Computed values

MgGeN2 (space group R3m) by DFT-r2SCAN => G_Hill 73.33 GPa, VRH Young's modulus 188.7 GPa, elastic modulus C11 284.9 GPa, elastic modulus C12 94.15 GPa, elastic modulus C13 60.52 GPa
face-centered cubic K by r2SCAN+rVV10 => DOS near E_F (about ±0.2 eV) 0.730 states/eV per atom, average v_F 8.580 10⁵ m/s, orientationally averaged unscreened plasma frequency 4.286 eV, direction-averaged ρλ 22.58 10⁻¹⁶ Ω m²; vs experimental value: K (Im-3m): plasma energy = 3.84 eV (300 K, extrapolated from infrared, Drude fit from infrared)